Computed values

DFT-LDA gives Sc2GeSiO7 in Cm (on the lattice of In2GeSiO7) (remark: doubtful) a hole mass (harmonic mean over directions) of 2.977 m_e.
r²SCAN+D3(BJ) predicts that In4SeS3 in P-3m1 (+2% biaxial strain in the (0001) plane) has a hole mass (harmonic mean over directions) of 0.257 m_e, an energy relative to the unstrained cell of 6.124 meV/atom and a mean in-plane stress, positive in tension of 1.766 GPa.
DFT (PBE) gives Al1 In1 O3 in P6$_{3}$/mmc a hole mass (harmonic mean over directions) of 1.494 m_e.
GLLB-SC predicts that S2 Sn1 Zn1 in R3m has a hole mass (harmonic mean over directions) of 0.730 m_e.